Ba2Ti2S5O [I4/mmm]
functional: rev-vdW-DF2
remark: doubtful: it includes the strain energy of another functional's geometry
E_mix (ref. BaTiO3 and BaTiS3, both Pm-3m): 35.50 meV atom⁻¹